{"formula": "Pd2AuSbSn", "sg": "P3m1", "xc": "PBEsol", "remark": "without LO-TO splitting", "highest zone-center phonon [cm⁻¹]": 195}
{"formula": "V₁₀InGa", "sg": "C2/m", "case": "+1% (100) biaxial strain", "xc": "r2SCAN", "remark": "without LO-TO splitting", "highest zone-center phonon [cm⁻¹]": 333}
{"formula": "Mg₂GaPN₄", "sg": "Pmn2₁", "case": "+1.6% (001) biaxial strain", "xc": "PET-OMat-S (machine-learned potential)", "energy relative to the unstrained cell [meV/atom]": 5.715, "mean in-plane stress, positive in tension [GPa]": 4.909}
{"formula": "B2 RhGa", "sg": "Pm3̄m", "xc": "LDA", "density of states within about 0.2 eV of the Fermi level [states/eV per atom]": 0.425, "mean Fermi velocity [10⁵ m/s]": 4.684}
{"formula": "BaAg₂GeSSe₃", "sg": "P1", "case": "-2% uniaxial deformation along [100]", "xc": "r2SCAN", "remark": "without LO-TO splitting", "highest zone-center phonon [cm⁻¹]": 377}
{"formula": "TiNbN₂", "sg": "I4₁/amd", "xc": "PBEsol", "formation energy [eV per atom]": -1.55}
{"formula": "zinc-blende GaSb", "xc": "HSE06", "remark": "doubtful: it includes the strain energy of another functional's geometry", "formation energy [eV per atom]": -0.25, "experiment": "formation enthalpy -41.8 kJ/mol (298 K)"}
{"formula": "BeZn2STe2", "sg": "P63mc", "case": "-1.5% biaxial strain in the (11-20) plane", "xc": "PBEsol", "volume [Å³ per atom]": 22.6}
{"formula": "Ga₂AlNSb₂", "sg": "P3m1", "xc": "PET-OMat-S (machine-learned potential)", "formation energy [eV per atom]": 0.17}
{"formula": "LaRhBiO₆", "sg": "P312", "xc": "MACE-MPA-0 (machine-learned potential)", "bulk modulus [GPa]": 115}
{"formula": "Na2TlInBr4", "sg": "P2/m", "xc": "revM06", "calculated smallest direct gap [eV]": 4.860}
{"formula": "La₃Y₃Bi₃Te₂Se", "sg": "Cm", "case": "under 1 GPa", "xc": "HISS", "density of states within about 0.4 eV of the Fermi level [states/eV per atom]": 0.371}